Relaxed structures from a DFT study of the reaction ZrCp(NMe2)3 → Zr(C5H5)(NMe2)2* + NMe2* (dissociative adsorption) on bare Si(100), with buckled dimers (p(2×2))

They can include metastable forms, forms that only their symmetry keeps from distorting, and reference structures, such as a clean host or a free molecule. Many lattices were held, and may come from another functional. Learned potentials proposed many of the starting structures, and made any amorphous part.

A slab (11 C, 39 H, 3 N, 56 Si and 1 Zr atoms), relaxed in r2SCAN+rVV10 with the first 32 atoms held:
110
Lattice="10.8715 0 0 0 10.8715 0 0 0 27.5" pbc="T T F"
H 0.814 0.798 6.007
H 6.227 0.815 6
H 1.92 1.904 6.007
H 7.338 1.927 6
H 3.515 3.532 6.007
H 8.969 3.509 6
H 4.622 4.638 6.007
H 10.08 4.62 6
H 6.25 6.233 6.007
H 0.791 6.251 6
H 7.356 7.339 6.007
H 1.903 7.362 6
H 3.533 8.945 6
H 8.951 8.968 6.007
H 4.644 10.056 6
H 10.057 10.074 6.007
Si 0 0 6.928
Si 5.436 0 6.928
Si 2.718 2.718 6.928
Si 8.154 2.718 6.928
Si 0 5.436 6.928
Si 5.436 5.436 6.928
Si 2.718 8.154 6.928
Si 8.154 8.154 6.928
Si 4.077 1.359 8.287
Si 9.513 1.359 8.287
Si 1.359 4.077 8.287
Si 6.795 4.077 8.287
Si 4.077 6.795 8.287
Si 9.513 6.795 8.287
Si 1.359 9.513 8.287
Si 6.795 9.513 8.287
Si 8.146 0.021 9.638
Si 5.476 2.695 9.646
Si 10.827 2.748 9.645
Si 2.718 5.447 9.645
Si 8.164 5.409 9.639
Si 0.06 8.11 9.635
Si 5.382 8.195 9.638
Si 2.713 10.864 9.647
Si 1.318 1.361 10.93
Si 4.11 4.084 10.933
Si 6.76 6.795 10.877
Si 9.56 9.511 10.875
Si 6.819 1.364 11.083
Si 9.489 4.073 11.096
Si 1.397 6.775 11.095
Si 4.036 9.529 11.09
Si 8.175 8.139 12.104
Si 2.711 2.723 12.206
Si 5.456 5.452 12.285
Si 10.847 10.867 12.287
Si 5.427 0.016 12.443
Si 8.155 2.707 12.539
Si 0.004 5.428 12.463
Si 2.712 8.16 12.539
Si 9.454 6.918 13.613
Si 6.893 9.413 13.55
Si 4.041 1.477 13.712
Si 1.373 3.948 13.725
Si 9.618 1.303 13.816
Si 6.676 4.107 13.788
Si 4.249 6.849 13.83
Si 1.165 9.465 13.824
Si 1.995 0.655 14.491
Si 3.42 4.778 14.488
Si 7.635 6.035 14.783
Si 8.654 10.241 14.835
Si 6.085 7.786 15.021
Si 4.936 3.162 15.119
Si 10.289 8.518 15.13
Si 0.477 2.272 15.153
H 6.597 1.099 15.974
H 5.887 10.337 16.101
H 9.219 4.13 16.169
H 10.172 5.628 16.211
C 6.6 0.16 16.545
N 8.1 5.885 16.584
N 7.967 10.45 16.569
C 9.347 5.092 16.685
H 8.7 1.558 16.777
H 7.027 4.093 17.013
H 6.054 5.557 17.062
H 9.864 0.311 17.214
C 8.809 0.58 17.263
C 7.036 5.15 17.308
H 4.822 7.07 17.334
Zr 7.888 8.156 17.459
H 4.09 8.658 17.534
H 6.278 0.391 17.565
H 9.604 4.878 17.726
H 10.853 6.943 17.925
C 4.739 7.91 18.019
H 10.736 9.572 18.153
H 8.501 0.684 18.307
H 7.186 5.208 18.392
N 6.034 8.482 18.367
C 10.152 7.481 18.544
C 10.077 8.879 18.651
H 4.224 7.563 18.93
H 4.984 10.114 19.179
C 9.123 6.928 19.338
H 8.92 5.877 19.482
C 9.014 9.196 19.532
C 5.785 9.412 19.459
H 6.66 10.009 19.71
H 8.735 10.188 19.854
C 8.427 7.989 19.961
H 5.444 8.894 20.37
H 7.589 7.885 20.632

A slab (11 C, 39 H, 3 N, 56 Si and 1 Zr atoms), relaxed in r2SCAN+rVV10 with the first 32 atoms held:
110
Lattice="10.8715 0 0 0 10.8715 0 0 0 27.5" pbc="T T F"
H 0.814 0.798 6.007
H 6.227 0.815 6
H 1.92 1.904 6.007
H 7.338 1.927 6
H 3.515 3.532 6.007
H 8.969 3.509 6
H 4.622 4.638 6.007
H 10.08 4.62 6
H 6.25 6.233 6.007
H 0.791 6.251 6
H 7.356 7.339 6.007
H 1.903 7.362 6
H 3.533 8.945 6
H 8.951 8.968 6.007
H 4.644 10.056 6
H 10.057 10.074 6.007
Si 0 0 6.928
Si 5.436 0 6.928
Si 2.718 2.718 6.928
Si 8.154 2.718 6.928
Si 0 5.436 6.928
Si 5.436 5.436 6.928
Si 2.718 8.154 6.928
Si 8.154 8.154 6.928
Si 4.077 1.359 8.287
Si 9.513 1.359 8.287
Si 1.359 4.077 8.287
Si 6.795 4.077 8.287
Si 4.077 6.795 8.287
Si 9.513 6.795 8.287
Si 1.359 9.513 8.287
Si 6.795 9.513 8.287
Si 8.145 0.004 9.641
Si 5.477 2.681 9.646
Si 10.823 2.762 9.637
Si 2.712 5.448 9.64
Si 8.163 5.425 9.642
Si 0.041 8.112 9.645
Si 5.395 8.196 9.64
Si 2.726 10.864 9.641
Si 1.329 1.376 10.895
Si 4.107 4.079 10.913
Si 6.786 6.827 10.904
Si 9.52 9.484 10.912
Si 6.813 1.333 11.085
Si 9.487 4.091 11.091
Si 1.39 6.776 11.089
Si 4.056 9.531 11.088
Si 10.86 0.002 12.218
Si 2.715 2.724 12.202
Si 5.463 5.448 12.234
Si 8.177 8.122 12.246
Si 8.148 2.696 12.494
Si 10.862 5.453 12.475
Si 2.714 8.174 12.505
Si 5.44 10.857 12.491
Si 9.633 1.299 13.726
Si 4.04 1.473 13.716
Si 1.329 3.933 13.706
Si 6.679 4.109 13.72
Si 9.5 6.922 13.748
Si 6.862 9.382 13.734
Si 4.222 6.805 13.759
Si 1.16 9.486 13.751
Si 1.976 0.672 14.432
Si 3.365 4.761 14.443
Si 7.822 5.776 14.933
Si 8.76 10.266 14.86
Si 6.081 7.519 15.043
Si 0.433 2.267 15.127
Si 4.927 3.207 15.055
Si 10.426 8.557 15.237
H 6.329 0.838 15.726
H 7.691 1.943 15.85
H 10.433 5.814 16.153
H 2.632 9.543 16.254
C 7.196 1.102 16.353
N 8.444 5.173 16.446
N 8.1 10.823 16.516
H 3.821 8.322 16.681
C 9.818 5.308 16.898
Zr 6.295 9.424 16.924
H 6.649 4.213 17.002
C 3.419 9.299 16.986
N 4.455 10.321 16.995
H 3.079 1.042 17.068
H 9.673 1.244 17.104
H 10.255 4.316 17.085
H 6.841 1.451 17.33
C 7.656 4.4 17.386
C 9.171 0.335 17.459
H 9.916 10.41 17.513
C 3.961 0.66 17.608
H 4.707 1.456 17.594
H 8.139 3.431 17.578
H 7.905 6.831 17.739
H 9.884 5.891 17.832
H 2.938 9.191 17.971
H 5.268 6.769 18.27
C 7.354 7.571 18.299
H 7.567 4.907 18.36
H 8.753 0.525 18.452
C 5.952 7.561 18.546
H 3.647 0.479 18.65
C 7.876 8.761 18.82
H 8.913 9.053 18.775
C 5.624 8.751 19.234
C 6.807 9.517 19.373
H 4.639 9.045 19.569
H 6.882 10.482 19.858

A slab (11 C, 39 H, 3 N, 56 Si and 1 Zr atoms), relaxed in r2SCAN+rVV10 with the first 32 atoms held:
110
Lattice="10.8715 0 0 0 10.8715 0 0 0 27.5" pbc="T T F"
H 0.814 0.797 6.007
H 6.227 0.815 6
H 1.92 1.904 6.007
H 7.338 1.927 6
H 3.515 3.532 6.007
H 8.969 3.509 6
H 4.622 4.638 6.007
H 10.08 4.62 6
H 6.25 6.233 6.007
H 0.791 6.251 6
H 7.356 7.339 6.007
H 1.903 7.362 6
H 3.533 8.945 6
H 8.951 8.968 6.007
H 4.644 10.056 6
H 10.057 10.074 6.007
Si 0 0 6.928
Si 5.436 0 6.928
Si 2.718 2.718 6.928
Si 8.154 2.718 6.928
Si 0 5.436 6.928
Si 5.436 5.436 6.928
Si 2.718 8.154 6.928
Si 8.154 8.154 6.928
Si 4.077 1.359 8.287
Si 9.513 1.359 8.287
Si 1.359 4.077 8.287
Si 6.795 4.077 8.287
Si 4.077 6.795 8.287
Si 9.513 6.795 8.287
Si 1.359 9.513 8.287
Si 6.795 9.513 8.287
Si 8.127 0.022 9.638
Si 5.458 2.705 9.644
Si 10.846 2.748 9.638
Si 8.163 5.417 9.645
Si 2.692 5.467 9.643
Si 0.042 8.125 9.643
Si 5.401 8.184 9.642
Si 2.742 10.834 9.644
Si 1.366 1.362 10.894
Si 4.087 4.109 10.915
Si 6.758 6.789 10.915
Si 9.513 9.501 10.892
Si 6.789 1.354 11.075
Si 9.515 4.085 11.076
Si 1.377 6.8 11.108
Si 4.068 9.497 11.108
Si 2.798 2.66 12.191
Si 8.214 8.073 12.188
Si 0.042 10.828 12.207
Si 5.459 5.412 12.285
Si 5.418 0.012 12.484
Si 8.116 2.755 12.453
Si 10.859 5.454 12.485
Si 2.727 8.143 12.56
Si 1.493 4.008 13.62
Si 6.865 9.377 13.617
Si 9.548 1.32 13.683
Si 4.032 1.459 13.783
Si 6.725 4.15 13.764
Si 9.412 6.841 13.782
Si 1.274 9.595 13.775
Si 4.181 6.688 13.858
Si 0.779 1.948 14.398
Si 8.923 10.088 14.4
Si 3.401 4.667 14.876
Si 6.203 7.47 14.871
Si 2.321 0.414 15.085
Si 5.138 3.064 15.149
Si 10.458 8.546 15.09
Si 7.81 5.737 15.153
H 1.486 6.601 15.818
H 4.228 9.349 15.785
H 5.735 10.225 16.024
H 0.641 5.08 16.079
H 2.738 8.104 16.354
C 5.085 9.449 16.449
C 1.415 5.744 16.486
N 2.703 5.018 16.58
N 5.831 8.175 16.567
H 1.498 3.294 16.825
H 7.526 9.417 16.821
H 3.206 3.039 17.18
H 7.815 7.716 17.183
C 2.385 3.751 17.28
C 7.085 8.521 17.276
Zr 4.498 6.373 17.421
C 2.463 8.384 17.384
H 4.748 9.785 17.434
H 1.092 6.077 17.476
H 1.385 8.203 17.471
H 2.63 9.465 17.462
H 6.779 4.116 17.594
H 2.166 3.947 18.335
C 6.205 4.686 18.309
H 6.878 8.739 18.329
N 3.226 7.633 18.37
H 4.434 3.406 18.638
H 7.47 6.467 18.633
C 4.952 4.326 18.846
C 6.555 5.942 18.843
C 4.514 5.364 19.698
C 5.514 6.374 19.695
C 2.8 8.03 19.694
H 1.729 7.819 19.833
H 2.93 9.113 19.83
H 3.584 5.38 20.248
H 5.49 7.306 20.241
H 3.355 7.518 20.476

A slab (11 C, 39 H, 3 N, 56 Si and 1 Zr atoms), relaxed in r2SCAN+rVV10 with the first 32 atoms held:
110
Lattice="10.8715 0 0 0 10.8715 0 0 0 27.5" pbc="T T F"
H 0.814 0.797 6.007
H 6.227 0.815 6
H 1.92 1.904 6.007
H 7.338 1.927 6
H 3.515 3.532 6.007
H 8.969 3.509 6
H 4.622 4.638 6.007
H 10.08 4.62 6
H 6.25 6.233 6.007
H 0.791 6.251 6
H 7.356 7.339 6.007
H 1.903 7.362 6
H 3.533 8.945 6
H 8.951 8.968 6.007
H 4.644 10.056 6
H 10.057 10.074 6.007
Si 0 0 6.928
Si 5.436 0 6.928
Si 2.718 2.718 6.928
Si 8.154 2.718 6.928
Si 0 5.436 6.928
Si 5.436 5.436 6.928
Si 2.718 8.154 6.928
Si 8.154 8.154 6.928
Si 4.077 1.359 8.287
Si 9.513 1.359 8.287
Si 1.359 4.077 8.287
Si 6.795 4.077 8.287
Si 4.077 6.795 8.287
Si 9.513 6.795 8.287
Si 1.359 9.513 8.287
Si 6.795 9.513 8.287
Si 8.126 0.024 9.64
Si 5.46 2.694 9.641
Si 10.844 2.749 9.64
Si 8.173 5.415 9.642
Si 2.692 5.466 9.641
Si 0.034 8.127 9.646
Si 5.401 8.183 9.642
Si 2.741 10.842 9.646
Si 1.364 1.368 10.903
Si 4.087 4.097 10.902
Si 6.77 6.787 10.903
Si 9.505 9.504 10.902
Si 6.79 1.35 11.084
Si 9.519 4.085 11.085
Si 1.373 6.8 11.103
Si 4.068 9.501 11.104
Si 2.79 2.677 12.204
Si 5.482 5.388 12.246
Si 8.194 8.081 12.205
Si 0.04 10.83 12.21
Si 5.416 0.003 12.494
Si 8.113 2.758 12.463
Si 10.869 5.455 12.495
Si 2.724 8.146 12.545
Si 9.549 1.321 13.683
Si 1.51 4.028 13.67
Si 6.841 9.361 13.67
Si 4.025 1.46 13.774
Si 6.721 4.15 13.778
Si 4.201 6.669 13.765
Si 9.412 6.847 13.774
Si 1.272 9.597 13.783
Si 0.774 1.959 14.413
Si 8.91 10.096 14.413
Si 3.454 4.717 14.884
Si 6.153 7.416 14.884
Si 2.314 0.423 15.089
Si 10.446 8.558 15.092
Si 5.126 3.043 15.153
Si 7.827 5.746 15.152
H 5.042 9.93 15.64
H 0.924 5.809 15.656
H 2.058 7.147 15.836
H 3.709 8.798 15.857
C 1.67 6.251 16.33
C 4.613 9.193 16.331
N 2.765 5.274 16.589
N 5.596 8.103 16.589
H 1.351 3.7 16.69
H 7.159 9.527 16.697
H 1.157 6.546 17.243
H 4.332 9.718 17.243
C 2.189 4.095 17.276
C 6.772 8.682 17.278
H 2.943 3.309 17.364
H 7.563 7.932 17.359
Zr 4.337 6.533 17.69
H 5.414 3.518 17.807
H 7.323 5.366 17.781
H 1.808 4.366 18.266
H 6.499 9.054 18.271
C 5.461 4.375 18.472
C 6.474 5.353 18.457
N 3.116 7.763 18.778
H 1.699 6.229 19.129
H 4.612 9.217 19.139
H 1.079 7.871 19.323
H 2.954 9.799 19.317
C 4.502 4.754 19.448
C 6.142 6.34 19.421
C 1.96 7.232 19.476
C 3.613 8.934 19.477
H 3.604 4.208 19.705
H 6.726 7.22 19.657
C 4.935 5.957 20.05
H 2.148 7.163 20.56
H 3.675 8.75 20.562
H 4.429 6.495 20.84

A slab (11 C, 39 H, 3 N, 56 Si and 1 Zr atoms), relaxed in r2SCAN+rVV10 with the first 32 atoms held:
110
Lattice="10.8715 0 0 0 10.8715 0 0 0 27.5" pbc="T T F"
H 0.814 0.797 6.007
H 6.227 0.815 6
H 1.92 1.904 6.007
H 7.338 1.927 6
H 3.515 3.532 6.007
H 8.969 3.509 6
H 4.622 4.638 6.007
H 10.08 4.62 6
H 6.25 6.233 6.007
H 0.791 6.251 6
H 7.356 7.339 6.007
H 1.903 7.362 6
H 3.533 8.945 6
H 8.951 8.968 6.007
H 4.644 10.056 6
H 10.057 10.074 6.007
Si 0 0 6.928
Si 5.436 0 6.928
Si 2.718 2.718 6.928
Si 8.154 2.718 6.928
Si 0 5.436 6.928
Si 5.436 5.436 6.928
Si 2.718 8.154 6.928
Si 8.154 8.154 6.928
Si 4.077 1.359 8.287
Si 9.513 1.359 8.287
Si 1.359 4.077 8.287
Si 6.795 4.077 8.287
Si 4.077 6.795 8.287
Si 9.513 6.795 8.287
Si 1.359 9.513 8.287
Si 6.795 9.513 8.287
Si 8.125 0.025 9.64
Si 5.46 2.694 9.64
Si 10.843 2.75 9.641
Si 8.173 5.415 9.641
Si 2.692 5.467 9.642
Si 0.034 8.128 9.644
Si 5.402 8.183 9.642
Si 2.74 10.842 9.645
Si 1.363 1.368 10.902
Si 4.087 4.096 10.902
Si 6.769 6.784 10.903
Si 9.505 9.505 10.901
Si 6.79 1.353 11.085
Si 9.517 4.086 11.086
Si 1.372 6.803 11.103
Si 4.068 9.502 11.103
Si 2.79 2.674 12.201
Si 5.483 5.383 12.249
Si 8.197 8.078 12.2
Si 0.04 10.831 12.211
Si 5.415 0.007 12.492
Si 8.11 2.762 12.466
Si 10.869 5.458 12.493
Si 2.723 8.149 12.544
Si 9.548 1.326 13.682
Si 1.515 4.034 13.663
Si 6.847 9.364 13.66
Si 4.025 1.466 13.778
Si 6.718 4.149 13.791
Si 4.199 6.668 13.758
Si 9.41 6.847 13.776
Si 1.271 9.601 13.786
Si 0.772 1.969 14.41
Si 8.913 10.098 14.411
Si 3.455 4.719 14.887
Si 6.155 7.416 14.87
Si 2.307 0.433 15.091
Si 10.444 8.559 15.096
Si 5.125 3.039 15.173
Si 7.829 5.749 15.163
H 4.792 9.736 15.349
H 0.862 5.71 15.678
H 1.955 7.09 15.761
H 3.544 8.708 16.029
C 4.52 9.166 16.245
C 1.612 6.206 16.308
N 5.554 8.138 16.55
N 2.747 5.281 16.578
H 7.045 9.64 16.643
H 1.405 3.648 16.698
H 4.399 9.875 17.063
H 1.114 6.526 17.222
C 6.692 8.79 17.238
C 2.214 4.094 17.287
H 7.515 8.08 17.343
H 3 3.345 17.408
Zr 4.238 6.658 17.666
H 5.413 3.695 17.804
H 7.258 5.603 17.792
H 6.389 9.168 18.219
H 1.802 4.375 18.262
C 5.425 4.556 18.467
C 6.405 5.566 18.463
N 2.962 7.865 18.705
H 4.358 9.432 18.979
H 2.667 9.943 18.963
H 1.682 6.249 19.171
H 0.912 7.838 19.203
C 3.348 9.141 19.28
C 4.443 4.904 19.433
C 6.03 6.542 19.421
C 1.843 7.299 19.432
H 3.566 4.325 19.686
H 6.578 7.443 19.661
C 4.831 6.121 20.04
H 3.34 9.093 20.381
H 2.008 7.346 20.521
H 4.296 6.645 20.82

A slab (11 C, 39 H, 3 N, 56 Si and 1 Zr atoms), relaxed in r2SCAN+rVV10 with the first 32 atoms held:
110
Lattice="10.8715 0 0 0 10.8715 0 0 0 27.5" pbc="T T F"
H 0.814 0.798 6.007
H 6.227 0.815 6
H 1.92 1.904 6.007
H 7.338 1.927 6
H 3.515 3.532 6.007
H 8.969 3.509 6
H 4.622 4.638 6.007
H 10.08 4.62 6
H 6.25 6.233 6.007
H 0.791 6.251 6
H 7.356 7.339 6.007
H 1.903 7.362 6
H 3.533 8.945 6
H 8.951 8.968 6.007
H 4.644 10.056 6
H 10.057 10.074 6.007
Si 0 0 6.928
Si 5.436 0 6.928
Si 2.718 2.718 6.928
Si 8.154 2.718 6.928
Si 0 5.436 6.928
Si 5.436 5.436 6.928
Si 2.718 8.154 6.928
Si 8.154 8.154 6.928
Si 4.077 1.359 8.287
Si 9.513 1.359 8.287
Si 1.359 4.077 8.287
Si 6.795 4.077 8.287
Si 4.077 6.795 8.287
Si 9.513 6.795 8.287
Si 1.359 9.513 8.287
Si 6.795 9.513 8.287
Si 8.159 0.008 9.647
Si 5.493 2.676 9.637
Si 10.811 2.762 9.635
Si 8.152 5.426 9.645
Si 2.71 5.46 9.639
Si 0.045 8.125 9.647
Si 5.394 8.178 9.646
Si 2.725 10.851 9.638
Si 1.311 1.36 10.874
Si 4.118 4.076 10.876
Si 6.76 6.789 10.933
Si 9.553 9.513 10.933
Si 6.838 1.342 11.092
Si 9.472 4.096 11.094
Si 1.384 6.798 11.094
Si 4.052 9.509 11.085
Si 2.702 2.729 12.097
Si 8.157 8.151 12.207
Si 0.023 0.008 12.29
Si 5.418 5.42 12.288
Si 5.445 10.856 12.444
Si 8.158 2.715 12.545
Si 10.864 5.445 12.457
Si 2.717 8.162 12.539
Si 3.979 1.457 13.552
Si 1.426 3.96 13.597
Si 9.491 6.92 13.723
Si 6.827 9.393 13.715
Si 9.709 1.414 13.833
Si 6.613 4.02 13.838
Si 4.199 6.767 13.792
Si 1.25 9.563 13.813
Si 7.443 6.091 14.496
Si 8.873 10.22 14.49
Si 2.221 0.618 14.831
Si 3.231 4.842 14.786
Si 4.774 3.084 15.028
Si 0.608 2.355 15.114
Si 5.932 7.714 15.133
Si 10.387 8.598 15.145
H 4.274 9.778 16.02
H 4.964 0.549 16.145
H 1.6 6.74 16.112
H 0.66 5.233 16.152
N 2.879 0.419 16.575
N 2.727 5 16.576
C 1.471 5.782 16.636
C 4.25 10.722 16.583
H 2.153 9.307 16.782
H 3.787 6.803 16.996
H 4.753 5.338 17.132
H 0.974 10.55 17.186
H 5.985 3.815 17.323
C 3.762 5.755 17.321
C 2.029 10.288 17.259
Zr 2.898 2.724 17.446
H 6.71 2.233 17.589
H 4.556 10.505 17.611
H 1.188 6.007 17.667
H 10.775 3.9 17.862
C 6.055 2.999 18.038
H 0.058 1.271 18.122
H 2.317 10.193 18.309
N 4.752 2.441 18.386
H 3.565 5.728 18.399
C 0.606 3.378 18.492
C 0.703 1.981 18.616
H 6.558 3.374 18.944
H 5.799 0.833 19.248
C 1.618 3.955 19.291
H 1.804 5.01 19.424
C 4.996 1.54 19.505
C 1.763 1.69 19.509
H 2.055 0.707 19.845
H 4.121 0.949 19.767
C 2.327 2.913 19.929
H 5.332 2.082 20.404
H 3.156 3.039 20.608

A slab (11 C, 39 H, 3 N, 56 Si and 1 Zr atoms), relaxed in r2SCAN+rVV10 with the first 32 atoms held:
110
Lattice="10.8715 0 0 0 10.8715 0 0 0 27.5" pbc="T T F"
H 0.814 0.797 6.007
H 6.227 0.815 6
H 1.92 1.904 6.007
H 7.338 1.927 6
H 3.515 3.532 6.007
H 8.969 3.509 6
H 4.622 4.638 6.007
H 10.08 4.62 6
H 6.25 6.233 6.007
H 0.791 6.251 6
H 7.356 7.339 6.007
H 1.903 7.362 6
H 3.533 8.945 6
H 8.951 8.968 6.007
H 4.644 10.056 6
H 10.057 10.074 6.007
Si 0 0 6.928
Si 5.436 0 6.928
Si 2.718 2.718 6.928
Si 8.154 2.718 6.928
Si 0 5.436 6.928
Si 5.436 5.436 6.928
Si 2.718 8.154 6.928
Si 8.154 8.154 6.928
Si 4.077 1.359 8.287
Si 9.513 1.359 8.287
Si 1.359 4.077 8.287
Si 6.795 4.077 8.287
Si 4.077 6.795 8.287
Si 9.513 6.795 8.287
Si 1.359 9.513 8.287
Si 6.795 9.513 8.287
Si 8.14 0.007 9.636
Si 5.478 2.678 9.636
Si 10.833 2.753 9.645
Si 2.716 5.449 9.641
Si 0.039 8.108 9.633
Si 5.394 8.196 9.642
Si 8.167 5.422 9.65
Si 2.726 10.868 9.651
Si 1.349 1.388 10.927
Si 4.106 4.061 10.904
Si 6.779 6.819 10.909
Si 9.535 9.496 10.895
Si 6.809 1.336 11.077
Si 9.497 4.082 11.096
Si 1.373 6.774 11.075
Si 4.059 9.532 11.094
Si 10.865 -0.001 12.225
Si 2.706 2.762 12.238
Si 5.441 5.449 12.233
Si 8.163 8.157 12.223
Si 5.422 0.024 12.494
Si 8.156 2.683 12.49
Si 0.029 5.41 12.481
Si 2.691 8.167 12.481
Si 9.635 1.29 13.738
Si 4.063 1.541 13.738
Si 6.617 3.997 13.74
Si 4.091 6.69 13.694
Si 9.557 6.929 13.702
Si 6.865 9.434 13.716
Si 1.438 3.998 13.775
Si 1.187 9.506 13.752
Si 2.001 0.71 14.439
Si 7.545 6.005 14.353
Si 5.895 7.594 14.886
Si 8.773 10.265 14.899
Si 3.264 4.922 15.007
Si 0.442 2.286 15.091
Si 4.942 3.187 15.213
Si 10.435 8.544 15.213
H 6.568 0.96 15.797
H 4.982 10.222 15.787
H 2.809 7.527 16.109
H 7.958 1.946 16.253
C 7.356 1.074 16.544
N 2.996 5.5 16.629
H 3.464 9.967 16.631
N 8.204 10.733 16.608
C 4.465 10.409 16.748
H 4.376 0.63 16.847
H 8.855 6.474 16.942
C 2.542 6.842 16.92
Zr 6.787 8.908 17.04
H 1.45 6.905 17.053
H 9.802 1.074 17.305
H 6.89 1.274 17.514
H 3.069 3.576 17.464
H 6.29 5.768 17.464
H 10.045 10.203 17.51
C 9.304 0.131 17.561
C 2.672 4.569 17.693
C 8.201 6.912 17.687
H 1.585 4.472 17.845
H 3.017 7.212 17.843
N 5.185 9.812 17.862
C 6.855 6.551 17.952
H 8.903 0.203 18.579
H 3.118 4.906 18.641
C 8.555 7.968 18.554
H 9.523 8.444 18.588
C 6.382 7.394 18.984
H 3.504 9.533 19.101
C 4.492 10.018 19.11
H 4.326 0.219 19.286
H 5.384 7.376 19.398
C 7.429 8.276 19.355
H 5.068 9.621 19.946
H 7.382 9.041 20.119

A slab (11 C, 39 H, 3 N, 56 Si and 1 Zr atoms), relaxed in r2SCAN+rVV10 with the first 32 atoms held:
110
Lattice="10.8715 0 0 0 10.8715 0 0 0 27.5" pbc="T T F"
H 0.814 0.797 6.007
H 6.227 0.815 6
H 1.92 1.904 6.007
H 7.338 1.927 6
H 3.515 3.532 6.007
H 8.969 3.509 6
H 4.622 4.638 6.007
H 10.08 4.62 6
H 6.25 6.233 6.007
H 0.791 6.251 6
H 7.356 7.339 6.007
H 1.903 7.362 6
H 3.533 8.945 6
H 8.951 8.968 6.007
H 4.644 10.056 6
H 10.057 10.074 6.007
Si 0 0 6.928
Si 5.436 0 6.928
Si 2.718 2.718 6.928
Si 8.154 2.718 6.928
Si 0 5.436 6.928
Si 5.436 5.436 6.928
Si 2.718 8.154 6.928
Si 8.154 8.154 6.928
Si 4.077 1.359 8.287
Si 9.513 1.359 8.287
Si 1.359 4.077 8.287
Si 6.795 4.077 8.287
Si 4.077 6.795 8.287
Si 9.513 6.795 8.287
Si 1.359 9.513 8.287
Si 6.795 9.513 8.287
Si 8.139 0.006 9.637
Si 5.478 2.679 9.637
Si 10.834 2.754 9.642
Si 2.716 5.448 9.64
Si 0.041 8.107 9.634
Si 5.395 8.196 9.645
Si 2.731 10.86 9.647
Si 8.161 5.427 9.652
Si 1.349 1.38 10.911
Si 4.107 4.062 10.906
Si 6.77 6.816 10.921
Si 9.532 9.492 10.895
Si 6.807 1.335 11.079
Si 9.495 4.087 11.089
Si 1.384 6.78 11.077
Si 4.061 9.53 11.099
Si 10.865 -0.001 12.212
Si 2.713 2.739 12.221
Si 8.161 8.155 12.232
Si 5.418 5.458 12.251
Si 5.421 0.025 12.502
Si 8.155 2.69 12.481
Si 0.029 5.417 12.471
Si 2.707 8.16 12.495
Si 9.643 1.302 13.718
Si 1.412 3.957 13.733
Si 6.627 4.014 13.731
Si 9.577 6.942 13.71
Si 6.862 9.431 13.725
Si 1.204 9.525 13.738
Si 4.069 1.549 13.753
Si 4.066 6.67 13.751
Si 2.001 0.728 14.444
Si 7.567 6.014 14.358
Si 5.905 7.584 14.903
Si 8.776 10.289 14.882
Si 3.192 4.838 15.005
Si 0.426 2.291 15.104
Si 4.959 3.2 15.22
Si 10.446 8.583 15.197
H 6.569 0.969 15.793
H 5.042 10.233 15.811
H 0.638 5.482 16.095
H 7.947 1.976 16.235
C 7.361 1.097 16.533
N 2.648 5.185 16.624
N 8.229 10.769 16.593
H 3.538 9.908 16.654
H 1.4 6.904 16.825
C 4.527 10.374 16.779
H 4.409 0.589 16.915
C 1.359 5.802 16.854
H 9.09 6.575 16.944
Zr 6.885 8.896 17.03
H 9.799 1.149 17.281
H 6.578 5.724 17.44
C 9.332 0.19 17.535
H 6.899 1.292 17.506
H 4.514 4.929 17.53
H 10.096 10.285 17.467
C 3.598 5.513 17.663
H 3.865 6.587 17.668
C 8.409 6.973 17.686
H 0.967 5.504 17.838
C 7.084 6.54 17.937
N 5.269 9.759 17.871
H 8.942 0.241 18.558
H 3.18 5.266 18.649
C 8.696 8.044 18.559
H 9.635 8.572 18.606
C 6.553 7.35 18.967
H 3.598 9.382 19.097
C 4.568 9.902 19.124
H 4.364 0.09 19.333
H 5.553 7.277 19.37
C 7.548 8.285 19.352
H 5.154 9.499 19.95
H 7.452 9.044 20.117
